DFT results

We ran RPA@r2SCAN on orthorhombic SiTe (Cmc21, orthorhombic) (starting from the P21 structure) and found that its total energy with respect to the Cmc21 structure is 0.020 meV/atom.